- interstitial O at the (11-21)[1-100] symmetric tilt grain boundary in hcp Ti, one O atom per 0.25 nm² of boundary, pulled along its normal at 0 K with the lateral lattice held, 36-site bicrystal 5.1 Å across at its narrowest with boundaries 13 Å apart, strain counted from the clean bicrystal's length: r²SCAN (remark: a lower structure of the boundary may exist; the cell's two boundaries interact; the boundary hardly binds this guest, so it's unlikely to reach this coverage; a rearranged structure's, as it gave way in part first, so it may depend much on the loading steps; a magnetic state lies lower at the highest stress) d(Ti–Ti) of the most-stretched pair at the stress maximum 4.89 Å, radius of the largest empty sphere at the stress maximum, to the nearest atomic centre 2.5 Å, max. lateral slip, neighbouring atoms, at peak stress 1.7 Å
- titanium aluminide (P4/mmm), L10 phase, relaxed tension in the [110] direction: r²SCAN (remark: past the first instability in r2SCAN) separation of the neighboring titanium atoms pulled apart most under tensile loading to 16.2% strain 3.268 Å, separation of the neighboring titanium atoms pulled apart most under tensile loading to 17.5% strain 3.303 Å